When unstrained ZnGeP2 (I-42d) is measured, a = 5.466, c = 10.722 Å (single crystal). When unstrained ZnGeP2 (chalcopyrite, I-42d) is measured, the density is 4.17 g/cm³. With r2SCAN, we obtain for chalcopyrite ZnGeP2 (biaxially strained by -0.5% in the (110) plane) an a-axis lattice constant of 5.440 Å, a lattice parameter c of 10.68 Å, a volumetric mass density of 4.203 g/cc, a mean nearest-neighbor separation of 2.332 Å, a smallest first-neighbour distance of zinc of 2.351 Å and a largest Zn–ligand distance in the first coordination shell of 2.357 Å.